Computed values

We ran r2SCAN+D4 on Heusler Ni2MnIn and found that its length of lattice vector a is 6.010 Å. Experiment gives Ni2MnIn (Fm-3m) a = 6.069 Å (L21, 298 K).